Within DFT (PBE), cubic perovskite CaTiO3 is found to have an electron effective mass of 0.56 electron masses. Mg4SSe2Te (#25) was studied in PW91, where its electron effective mass equals 0.21 electron masses. Within r²SCAN+D3(BJ), Sb4S3Se3 (#11) (-1% biaxial strain in the (001) plane) is found to have an electron effective mass of 0.34 electron masses. CdS (cadmium sulfide) (#186) was studied in DFT (PBEsol), where its electron effective mass equals 0.11 electron masses. In experiments on CdS (phase not stated), the electron mass is 0.2 m_e (isotropic). BaSrZr2O6 (barium strontium zirconium oxide) (#123) was studied in rSCAN, where its electron effective mass equals 0.51 electron masses. TlNaBa2I6 (P4/mmm) was studied in DFT (PBE), where its electron effective mass equals 0.67 electron masses. HgZn7Te8 (mercury zinc telluride) (#6) was studied in RPBE, where its electron effective mass equals 0.06 electron masses. Al2AsP (P3m1) was studied in DFT (PBEsol), where its electron effective mass equals 0.32 electron masses. Within DFT (LDA), InScZnO4 (R3m) (-1% biaxial strain in the (0001) plane) is found to have an electron effective mass of 0.27 electron masses. Within optB86b-vdW, GeTe (P63/mmc) (remark: doubtful: the gap is so narrow that the bands may be inverted) is found to have an electron effective mass of 1.19 electron masses. Within DFT (r2SCAN), LaPbAlTiO6 (#131) (-3% biaxial strain in the (001) plane, other dimensions held) (remark: doubtful) is found to have an electron effective mass of 1.32 electron masses. Ge3Si (R3m) was studied in DFT (PBE) (remark: doubtful: the gap is so narrow that the bands may be inverted), where its electron effective mass equals 0.02 electron masses. Sn5ZnSSe5 (Pm) was studied in DFT (PBE) (remark: doubtful), where its electron effective mass equals 0.41 electron masses. Within DFT (LDA), ZnSnO2 (P4mm) (remark: doubtful) is found to have an electron effective mass of 0.34 electron masses. Mo2S3Se (P21/m) (+1.5% uniaxial strain along [010], other dimensions held) was studied in optB88-vdW (remark: doubtful), where its electron effective mass equals 0.85 electron masses. Within DFT (PBEsol), SrHfTa2O8 (Cm) is found to have an electron effective mass of 1.02 electron masses.